- NaTlRuBr6 (C2): HSE06 hybrid DFT calculated minimum vertical gap between the valence and conduction bands 1.26 eV
- orthorhombic Ca2Sb2Zn (No. 72): r2SCAN+rVV10 ratio of absorption cross-section to particle volume for a small sphere suspended in water at wavelengths of 400 to 700 nm 7.0 μm²/μm³, ratio of absorption cross-section to particle volume for a small sphere suspended in water at wavelengths of 700 to 1350 nm 0.73 μm²/μm³
- trigonal CdO (No. 156): r2SCAN meta-GGA calculated minimum vertical gap between the valence and conduction bands 0.12 eV; vs measured: CdO (Fm-3m): smallest direct gap = 2.2 eV
- FrCuF5 (Immm): r2SCAN shifted to the HSE06 gap static index of refraction (electronic only) 2.15, ε_inf 4.64, optical constant n at 589 nm 2.75, Δn (long-wavelength limit) 0.887, 589 nm birefringence 2.015, absorption threshold for vertical transitions at α = 1 μm⁻¹ 2.57 eV
- orthorhombic Sn2Y3Zn (No. 62): r2SCAN meta-GGA Y-4d N(EF) per eV per Y atom 0.84, Zn-3d N(EF) per eV per Zn atom 0.011, Sn-5s N(EF) per eV per Sn atom 0.007, Sn-5p N(EF) per eV per Sn atom 0.11
- orthorhombic Ag3InZr (No. 63): r2SCAN meta-GGA electronic DOS at the Fermi energy 0.32 per eV per atom
- monoclinic Au2Ge2PtSn2 (No. 12): r2SCAN meta-GGA average net Bader charge per Pt atom -1.02 e, average net Bader charge per Au atom -0.65 e, average net Bader charge per Sn atom 0.81 e, average net Bader charge per Ge atom 0.35 e
- orthorhombic CRu2SiTh (No. 63): HSE06 hybrid DFT calculated energy gap 0.0 eV
- rhombohedral Ag4Mg2YZn (No. 166): r2SCAN meta-GGA ρλ along the worst axis 11.6 ×10⁻¹⁶ Ω m²
- Ba3Au9Sn2 (Immm): r2SCAN meta-GGA Re(ε) at 633 nm -8.2, dielectric loss factor ε″ at 633 nm wavelength 18
- orthorhombic B6Ir8Y3 (No. 69), 193Ir Mössbauer spectrum: r2SCAN meta-GGA site-averaged isomer shift δIS (rel. to Ir metal) 0.09 mm/s
- monoclinic Cr2O7Sc2 (No. 12): r2SCAN+U compression modulus 157 GPa
- C24H32Br6N4Pb (P-1): r2SCAN+rVV10 occupation n_2p per N atom 3.5, centroid of the occupied N 2p PDOS (E_VBM = 0) -8.53 eV, occupation n_1s per H atom 0.6, centroid of the occupied H 1s PDOS (E_VBM = 0) -6.44 eV, occupation n_6s per Pb atom 2.0, centroid of the occupied Pb 6s PDOS (E_VBM = 0) -6.31 eV
- orthorhombic CrFe4 (No. 69): r2SCAN meta-GGA Re(ε) at 633 nm -1.5, dielectric loss factor ε″ at 633 nm wavelength 25
- hexagonal Cu2GeLa2Sn (No. 187): r2SCAN meta-GGA mean imaginary dielectric constant ε₂ due to interband transitions at wavelengths of 800 to 2500 nm 24
- BaCu2F6 (P21/m): r2SCAN meta-GGA atomic volume 15 Å3/atom
- orthorhombic MgSc3 (No. 71): r2SCAN meta-GGA Sc–Mg nearest-neighbor distance 3.06 Å
- monoclinic F5MgU (No. 15): r2SCAN+U magnesium electric field gradient (Vzz) -1.37 ×10²¹ V/m², asymmetry parameter η of the Mg EFG tensor 0.66, Mg NQCC (absolute value) 6.61 MHz, highest zero-field quadrupole resonance frequency of the Mg nuclei 1.85 MHz
- orthorhombic GeO18W6 (No. 38): r2SCAN+U magnetic moment per atom 0.0 μB/atom
- monoclinic F2MnNiO2 (No. 13): r2SCAN+U separation of the two highest valence bands in the VBM spin channel 0.00 eV
- orthorhombic IrSr4Zn3 (No. 25): r2SCAN meta-GGA imaginary part of the interband dielectric function at 3 eV 6.4, imaginary part of the interband dielectric function at 5 eV 3.1
- tetragonal AlFeZn2 (No. 139): r2SCAN meta-GGA electronic DOS at the Fermi energy 0.26 per eV per atom
- La4RuPd (C2/c): r2SCAN meta-GGA average net Bader charge per La atom 0.90 e, average net Bader charge per Ru atom -1.66 e, average net Bader charge per Pd atom -1.93 e
- tetragonal La2PtRh3Sn4 (No. 115): r2SCAN meta-GGA calculated band gap with SOC 0.00 eV